{"compound": "Ge(100)-(2×1), with one OH and one H on each dimer, and every OH on the same side of the row", "system": "band of the Ge-H stretch of GeH bonded to three Ge (3 modes per cell) at the reacting site before the step O-H* + HfCl4 → O-HfCl3* + HCl, 1.3 nm² cell", "method": "PBEsol", "bond length averaged over the stretching bonds [Å]": 1.548}
{"compound": "clean Ru(0001)", "system": "reaction SiMe2(C2H4CF3)(NMe2) → SiMe2(C2H4CF3)* + NMe2* (SiMe2(C2H4CF3)(NMe2) = (dimethylamino)dimethyl(3,3,3-trifluoropropyl)silane), 1.01 nm² supercell", "method": "RPBE//r2SCAN+rVV10", "remark": "r2SCAN+rVV10 missed its lab check on barriers; crowded by its periodic images", "activation energy from the adsorbed state [eV]": 1.40, "TS energy relative to separated reactants [eV]": 2.32}